{"compound": "H₃O⁺-assisted Si–O bond scission of Si(OH)F₂-OH by aqueous HF", "system": "with 3 extra water molecules treated explicitly, 1 mol L⁻¹ preassembled etchant, via an associative pathway", "method": "LC-ωPBE-D3(BJ)/SMD//B3LYP-D4", "remark": "this method missed its lab check", "G(reactant complex) − G(separated reactants) at 25 °C [kJ/mol]": 31.2, "ΔG of TS1 for Si-F bond formation at 25 °C with respect to the separate reactants [kJ/mol]": 52.2, "Gibbs free energy at 25 °C of adduct intermediate Int1 referenced to the infinitely separated reactants [kJ/mol]": 21.4, "free energy of the hydrogen-transfer transition state TS2 with respect to the isolated reactants at 25 °C [kJ/mol]": 22.5, "free energy of intermediate 2 (an adduct) with respect to the isolated reactants at 25 °C [kJ/mol]": 12.6, "relative Gibbs energy of TS3 (Si-O scission, 25 °C, separated reactants = 0) [kJ/mol]": 35.0}
{"compound": "cleavage of the Si–C bond in Si(CH₂SiH₃)₂(OH)-CH₂SiH₃ (model cluster for SiC or SiCO) by aqueous OH⁻", "system": "associative attack at 1 molar etchant, with 3 more water molecules included explicitly", "method": "ωB97M-V/SMD//B3LYP-D4", "remark": "this method missed its lab check", "G(reactant complex) − G(separated reactants) at 25 °C [kJ/mol]": -3.2, "ΔG of TS1 for Si-O bond formation at 25 °C with respect to the separate reactants [kJ/mol]": 65.0, "ΔG(INT) vs. separated reactants (adduct, 25 °C) [kJ/mol]": 46.6, "ΔG_TS2 relative to the free reactants (Si-C breaking with H transfer, T = 25 °C) [kJ/mol]": 115.3, "ΔGPC relative to isolated reactants (T = 25 °C) [kJ/mol]": -82.0}
{"compound": "Ge-H scission by HF (aq., GeH(SiH₃)₂-H cluster for SiGe)", "system": "with 3 extra water molecules treated explicitly, 1 mol L⁻¹ etchant, direct pathway involving no adduct", "method": "LC-ωPBE-D3(BJ)/SMD//B3LYP-D4", "remark": "this method missed its lab check", "G(reactant complex) − G(separated reactants) at 25 °C [kJ/mol]": 29.0, "relative Gibbs free energy of the TS for Ge–F formation, Ge–H cleavage and 4 H transfers at 25 °C (separated reactants = 0) [kJ/mol]": 150.5, "ΔGPC relative to isolated reactants (T = 25 °C) [kJ/mol]": 24.5}
{"compound": "aqueous Sn-O scission with the HF/H₃O⁺ pair as the etchant (Sn(OH)₂F-OSn(OH)₃ cluster for SnO₂)", "system": "microsolvated by 3 additional H2O, c(preassociated etchant) = 1 mol/L, entering ligand first adds to the metal center", "method": "r2SCAN-D4/SMD//B3LYP-D4", "remark": "this method missed its lab check; includes the metal's uptake of water; the metal may hold too few waters; forms with a further bridge, which can be much lower, were left out", "G(reactant complex) − G(separated reactants) at 25 °C [kJ/mol]": -106.5, "Gibbs free energy of the first intermediate (bond intact, new non-water ligand on the metal) relative to the separated reactants at 25 °C [kJ/mol]": -166.0, "G_rel of intermediate 2 after coordination of a new non-water ligand to the metal and before bond cleavage (25 °C, reference: separated reactants) [kJ/mol]": -109.7, "relative Gibbs energy of TS3 (Sn-O scission, 25 °C, separated reactants = 0) [kJ/mol]": -103.2, "ΔGPC relative to isolated reactants (T = 25 °C) [kJ/mol]": -146.4}
{"compound": "the aqueous cleavage of the Ge-O bond of Ge(OH)F2-OGe(OH)3 (a cluster model of GeO2) by OH⁻", "system": "3 further explicit waters, etchant at 1 mol/L, associative path", "method": "ωB97M-V/C-PCM//B3LYP-D4", "remark": "this method missed its lab check", "G(reactant complex) − G(separated reactants) at 25 °C [kJ/mol]": -51.1, "Gibbs free energy at 25 °C of adduct intermediate Int1 referenced to the infinitely separated reactants [kJ/mol]": -22.6, "free energy of intermediate 2 (an adduct) with respect to the isolated reactants at 25 °C [kJ/mol]": -40.4, "ΔG(INT3, adduct) vs. separated reactants at 25 °C [kJ/mol]": -122.8, "relative Gibbs energy of TS4 (Ge-O bond forming, 25 °C, separated reactants = 0) [kJ/mol]": -86.6, "Gibbs free energy of the fourth intermediate (adduct) relative to the separated reactants at 25 °C [kJ/mol]": -92.8}
{"compound": "aqueous cleavage of the Si-B bond of Si(OH)3-BH3⁻ (a cluster model of boron-doped silicon) by HF", "system": "with 3 extra water molecules treated explicitly, 1 mol L⁻¹ etchant, direct pathway involving no adduct", "method": "DLPNO-CCSD(T)/CBS//B3LYP-D4 plus ωB97M-V/SMD solvation", "remark": "this method missed its lab check", "G(reactant complex) − G(separated reactants) at 25 °C [kJ/mol]": 18.9, "relative Gibbs free energy of transition state 1 (H transfer, 25 °C, separated reactants = 0) [kJ/mol]": 79.6, "Gibbs free energy of the intermediate (bond intact) relative to the separated reactants at 25 °C [kJ/mol]": 15.8, "Gibbs energy of the second transition state relative to the separated reactants (Si-F forms and Si-B breaks, 25 °C) [kJ/mol]": 39.0, "ΔGPC relative to isolated reactants (T = 25 °C) [kJ/mol]": -109.8}
{"compound": "the aqueous cleavage of the Si-O bond of SiH2(SiH3)-OH (a cluster model of silicon) by HF", "system": "3 further explicit waters, etchant at 1 mol/L, associative path", "method": "ωB97M-V/C-PCM//B3LYP-D4", "remark": "this method missed its lab check", "G(reactant complex) − G(separated reactants) at 25 °C [kJ/mol]": 22.2, "Gibbs free energy at 25 °C of adduct intermediate Int1 referenced to the infinitely separated reactants [kJ/mol]": 65.3, "free energy of intermediate 2 (an adduct) with respect to the isolated reactants at 25 °C [kJ/mol]": 8.6, "ΔGPC relative to isolated reactants (T = 25 °C) [kJ/mol]": 7.2}
{"compound": "the aqueous cleavage of the Ge-H bond of GeH(GeH3)2-H (a cluster model of germanium) by NH2O⁻", "system": "3 further explicit waters, etchant at 1 mol/L, direct path with no adduct", "method": "LC-ωPBE-D3(BJ)/SMD//B3LYP-D4", "remark": "this method missed its lab check", "G(reactant complex) − G(separated reactants) at 25 °C [kJ/mol]": 18.9, "relative Gibbs free energy of the TS for Ge–O formation, Ge–H cleavage and 2 H transfers at 25 °C (separated reactants = 0) [kJ/mol]": 132.2, "ΔGPC relative to isolated reactants (T = 25 °C) [kJ/mol]": 35.7}